{"formula": "TiMo", "sg": "Cmmm", "case": "(010) surface, 9.3 Å film", "xc": "PBEsol", "work function Φ [eV]": 4.69}